Simulation summary

ordered MgSe0.8Te0.2 in I-4m2, (100)-oriented surface, 6.4 Å slab
functional: WC
computed Eg (direct): 2.232 eV